With DFT (r2SCAN), we obtain for an O atom (bonded to 4 Zn; 3.19 Å from the defect) at an O vacancy (charge 0; the missing O was bonded to 1 In, 1 Ga and 1 Zn; nearest metals Ga at 1.5 Å, Zn at 1.7 Å, In at 2.4 Å, Zn at 3.2 Å and In at 3.7 Å) in amorphous oxide with a metal composition of In:Ga:Zn = 5:1:6 (remark: such values missed their lab check; a learned potential made the glass; the sign means little, as η is near 1) a quadrupole coupling C_Q of ¹⁷O of 2.56 MHz and a field-gradient asymmetry η of 0.99.